First-principles data

manganese telluride MnTe (space group F$\bar{4}$3m, No. 216), +1.5% biaxial strain in the (111) plane
functional: MS-PBEl
net moment: 2.50 μB/atom

In3BP4 (space group R-3m), at 6 GPa
functional: SOGGA
calculated band gap: 0.00 eV

Mg2Cd2TeSe3 (space group Fmm2)
functional: revM06
remark: doubtful: it includes the strain energy of another functional's geometry
energy relative to the C2 order: 1.247 meV/atom

Pt6GaGe (space group I-42m), -0.8% biaxial strain in the (001) plane
functional: r2SCAN+SOC
density of states within about 0.2 eV of the Fermi level: 0.559 states/eV per atom

Ir$_{5}$NiCu$_{4}$ intermetallic (space group P3m1, No. 156)
functional: HSE06
density of states within about 0.2 eV of the Fermi level: 0.693 states/eV per atom

chalcopyrite As$_{2}$SnZn, +1.6% uniaxial strain along [110]
functional: HSE06
lattice constant a: 5.927 Å
lattice constant c: 11.69 Å
density: 5.401 g/cm³
mean distance to the nearest neighbour: 2.518 Å
shortest distance from Zn to its first shell of neighbours: 2.485 Å
longest distance from Zn to its first shell of neighbours: 2.499 Å
measured: unstrained As2SnZn (I-42d): a = 5.852 Å; unstrained As2SnZn (chalcopyrite, I-42d): density 5.53 g/cm³ (pycnometric)

barium magnesium copper phosphide BaMgCu$_{2}$P$_{2}$ (space group P$\bar{3}$m1, No. 164)
functional: OFR2
energy of formation: -0.66 eV/atom

Ge$_{5}$NbSiTi$_{2}$ (space group C2, No. 5)
functional: SCAN+rVV10
density of states within about 0.2 eV of the Fermi level: 0.320 states/eV per atom

MgAl2ZrO6 (space group P-3m1)
functional: SevenNet-0 (machine-learned potential)
bulk modulus: 170 GPa

C$_{3}$H$_{9}$ClSn (space group P2$_{1}$/m, No. 11)
functional: PET-MAD-S 1.6+D3(BJ) (machine-learned potential)
volume: 11.8 Å³/atom

BMg$_{2}$N$_{3}$Zn (space group I4/mmm, No. 139)
functional: vdW-DF2
density of states within about 0.4 eV of the Fermi level: 0.123 states/eV per atom

ordered SnZnSe$_{0.5}$Te$_{1.5}$ (space group P3m1, No. 156)
functional: rev-vdW-DF2
hole mass (harmonic mean over directions): 0.468 m_e